First-principles data

Calculations on TiNb3O6 (R-3) with r²SCAN+U yield a shear elastic modulus of 79 GPa and a modulus of elasticity of 204 GPa. With r²SCAN+rVV10, we obtain for Er(OH)Se (P3m1) (remark: 4f levels left out) a theoretical VBM–CBM gap of 2.21 eV.